DFT results

r2SCAN predicts that the O atom (of those within 4 Å) whose 1s level changes most at an O vacancy (charge 0) in amorphous Ga2O3 (remark: such values missed their lab check; a learned potential made the glass; some sites include a lasting rearrangement of the glass) has an average magnitude of C_Q = e²qQ/h for ¹⁷O across 33 sites of 5.37 MHz, a lower end of the range of ¹⁷O C_Q magnitudes across 33 sites of 2.50 MHz, a maximum magnitude of the ¹⁷O quadrupolar coupling constant C_Q over 33 sites of 7.29 MHz, a SD (1σ) of abs(C_Q) for ¹⁷O over 33 sites of 1.06 MHz and a mean absolute value of C_Q(O-17) over the 28 sites bonded to 3 Ga of 5.58 MHz.

LAK on r²SCAN geometries predicts that the O atom (of those within 4 Å) whose 1s level changes most at an O vacancy holding one H (charge -1; with two electrons trapped on metals) in amorphous mixed oxide of indium, gallium and zinc in the atomic proportions 10:1:1 (remark: such values missed their lab check; a learned potential made the glass; most sites may ionize in a larger cell; some sites aren't minima in HSE06; some sites include a lasting rearrangement of the glass; most sites are probably less stable than at charge +1) has an average magnitude of C_Q = e²qQ/h for ¹⁷O across 23 sites of 3.35 MHz, a lower end of the range of ¹⁷O C_Q magnitudes across 23 sites of 0.58 MHz, a maximum magnitude of the ¹⁷O quadrupolar coupling constant C_Q over 23 sites of 5.77 MHz, a SD (1σ) of abs(C_Q) for ¹⁷O over 23 sites of 1.48 MHz, a ¹⁷O C_Q magnitude (mean of the 4 sites with 2 In and 1 Ga neighbors) of 4.64 MHz and a ¹⁷O C_Q magnitude (mean of the 4 sites with 2 In and 1 Zn neighbors) of 4.07 MHz.

LAK on r²SCAN geometries predicts that a hydroxyl's O at two interstitial H from a split H2 (charge 0) in amorphous In-Zn mixed oxide with a molar In-to-Zn ratio of 2:1 (remark: such values missed their lab check; a learned potential made the glass) has an average magnitude of C_Q = e²qQ/h for ¹⁷O across 4 sites of 4.42 MHz, a lower end of the range of ¹⁷O C_Q magnitudes across 4 sites of 2.83 MHz, a maximum magnitude of the ¹⁷O quadrupolar coupling constant C_Q over 4 sites of 5.48 MHz and a SD (1σ) of abs(C_Q) for ¹⁷O over 4 sites of 1.14 MHz.

HSE06 on r²SCAN geometries predicts that a hydroxyl's O at interstitial H (charge +1) in amorphous mixed oxide of indium, gallium and zinc in the atomic proportions 2:1:1 (remark: such values missed their lab check; a learned potential made the glass; some sites aren't minima in HSE06; some sites include a lasting rearrangement of the glass) has an average magnitude of C_Q = e²qQ/h for ¹⁷O across 33 sites of 5.34 MHz, a lower end of the range of ¹⁷O C_Q magnitudes across 33 sites of 2.94 MHz, a maximum magnitude of the ¹⁷O quadrupolar coupling constant C_Q over 33 sites of 7.54 MHz, a SD (1σ) of abs(C_Q) for ¹⁷O over 33 sites of 1.07 MHz, a ¹⁷O C_Q magnitude (mean of the 7 sites with 2 In and 1 Zn neighbors) of 5.17 MHz and a mean absolute value of C_Q(O-17) over the 8 sites bonded to 3 In of 5.70 MHz.

HSE06 on r²SCAN geometries gives a hydroxyl's O at interstitial H (charge -1; with two electrons trapped on metals) in a-InGaZnO$_4$ at a low density of 5.24 g/cm³ (remark: such values missed their lab check; a learned potential made the glass; some sites may ionize in a larger cell; some sites aren't minima in HSE06; most sites include a lasting rearrangement of the glass; most sites are probably less stable than at charge +1) a ¹⁷O C_Q magnitude (mean of the 7 sites with 1 In and 1 Zn neighbors) of 6.64 MHz and a ¹⁷O C_Q magnitude (mean of the 4 sites with 1 In and 2 Zn neighbors) of 5.99 MHz.

LAK on r²SCAN geometries predicts that a hydroxyl's O at interstitial H (charge +1) in amorphous In-Ga oxide (In:Ga = 1:2) (remark: such values missed their lab check; a learned potential made the glass; some sites aren't minima in HSE06; some sites include a lasting rearrangement of the glass) has a ¹⁷O C_Q magnitude (mean of the 10 sites with 1 In and 1 Ga neighbors) of 6.38 MHz and a ¹⁷O C_Q magnitude (mean of the 4 sites with 1 In and 2 Ga neighbors) of 5.54 MHz.

LAK on r²SCAN geometries predicts that the O atom (of those within 4 Å) whose 1s level changes most at interstitial H (charge -1) in amorphous In-Zn mixed oxide with a molar In-to-Zn ratio of 1:1 (remark: such values missed their lab check; a learned potential made the glass; some sites may ionize in a larger cell; some sites aren't minima in HSE06; some sites include a lasting rearrangement of the glass; most sites probably have a lower form) has a mean absolute value of C_Q(O-17) over the 6 sites bonded to 3 In of 4.22 MHz and a ¹⁷O C_Q magnitude (mean of the 7 sites with 1 In and 3 Zn neighbors) of 2.65 MHz.

LAK on r²SCAN geometries predicts that the O atom (of those within 4 Å) whose 1s level changes most at an O vacancy (charge 0) in amorphous mixed oxide of indium, gallium and zinc in the atomic proportions 4:1:1 (remark: such values missed their lab check; a learned potential made the glass; some sites may ionize in a larger cell; some sites aren't minima in HSE06; some sites include a lasting rearrangement of the glass) has a mean absolute value of C_Q(O-17) over the 3 sites bonded to 3 In of 4.47 MHz, a ¹⁷O C_Q magnitude (mean of the 3 sites with 3 In and 1 Zn neighbors) of 2.77 MHz and a mean absolute value of C_Q(O-17) over the 6 sites bonded to 4 In of 2.20 MHz.

HSE06 on r²SCAN geometries gives the O atom (of those within 4 Å) whose 1s level changes most at interstitial H (charge -1) in amorphous mixed oxide of indium, gallium and zinc in the atomic proportions 2:3:1 (remark: such values missed their lab check; a learned potential made the glass; some sites aren't minima in HSE06; some sites include a lasting rearrangement of the glass; most sites probably have a lower form) an average magnitude of C_Q = e²qQ/h for ¹⁷O across 32 sites of 4.59 MHz, a lower end of the range of ¹⁷O C_Q magnitudes across 32 sites of 1.54 MHz, a maximum magnitude of the ¹⁷O quadrupolar coupling constant C_Q over 32 sites of 7.47 MHz, a SD (1σ) of abs(C_Q) for ¹⁷O over 32 sites of 1.30 MHz, a ¹⁷O C_Q magnitude (mean of the 4 sites with 2 In and 1 Ga neighbors) of 4.40 MHz and a ¹⁷O C_Q magnitude (mean of the 3 sites with 3 In and 1 Ga neighbors) of 3.12 MHz.

r2SCAN gives the O atom (of those within 4 Å) whose 1s level changes most at an O vacancy holding one H (charge -1; with two electrons trapped on metals) in amorphous In-Ga mixed oxide with a molar In-to-Ga ratio of 1:1 (remark: such values missed their lab check; a learned potential made the glass; some sites may ionize in a larger cell; some sites aren't minima in HSE06; some sites include a lasting rearrangement of the glass; most sites are probably less stable than at charge +1) a ¹⁷O C_Q magnitude (mean of the 6 sites with 3 In and 1 Ga neighbors) of 2.58 MHz and a ¹⁷O C_Q magnitude (mean of the 8 sites with 1 In and 2 Ga neighbors) of 4.89 MHz.

r2SCAN gives a hydroxyl's O at interstitial H (charge -1; with two electrons trapped on metals) in amorphous mixed oxide of indium, gallium and zinc in the atomic proportions 3:2:1 (remark: such values missed their lab check; a learned potential made the glass; most sites may ionize in a larger cell; some sites aren't minima in HSE06; some sites include a lasting rearrangement of the glass; most sites are probably less stable than at charge +1) an average magnitude of C_Q = e²qQ/h for ¹⁷O across 32 sites of 5.50 MHz, a lower end of the range of ¹⁷O C_Q magnitudes across 32 sites of 3.32 MHz, a maximum magnitude of the ¹⁷O quadrupolar coupling constant C_Q over 32 sites of 7.07 MHz, a SD (1σ) of abs(C_Q) for ¹⁷O over 32 sites of 0.99 MHz, a ¹⁷O C_Q magnitude (mean of the 9 sites with 2 In and 1 Ga neighbors) of 5.33 MHz and a ¹⁷O C_Q magnitude (mean of the 3 sites with 2 In and 1 Zn neighbors) of 5.67 MHz.

HSE06 on r²SCAN geometries predicts that a hydroxyl's O at interstitial H (charge -1; with two electrons trapped on metals) in amorphous In-Ga mixed oxide with a molar In-to-Ga ratio of 2:1 (remark: such values missed their lab check; a learned potential made the glass; most sites may ionize in a larger cell; some sites aren't minima in HSE06; some sites include a lasting rearrangement of the glass; most sites are probably less stable than at charge +1) has an average magnitude of C_Q = e²qQ/h for ¹⁷O across 33 sites of 5.35 MHz, a lower end of the range of ¹⁷O C_Q magnitudes across 33 sites of 3.41 MHz, a maximum magnitude of the ¹⁷O quadrupolar coupling constant C_Q over 33 sites of 7.17 MHz, a SD (1σ) of abs(C_Q) for ¹⁷O over 33 sites of 1.06 MHz, a mean absolute value of C_Q(O-17) over the 5 sites bonded to 2 In of 6.06 MHz and a ¹⁷O C_Q magnitude (mean of the 10 sites with 2 In and 1 Ga neighbors) of 5.50 MHz.